Simulation summary

crystal	space group	method	average of the 6 shortest interatomic distances from the O site [Å]
ScHfTi2O4	P2/m	DFT-r2SCAN	2.195